Simulation summary

triclinic Cu2FeTi3(PO4)6 in #1; r2SCAN+U; net magnetization 0.10 T; spin polarization ratio at the Fermi level 100 %
orthorhombic La2Ag2Al3 in #63; r2SCAN; net magnetization 0.030 T; spin polarization ratio at the Fermi level 20 %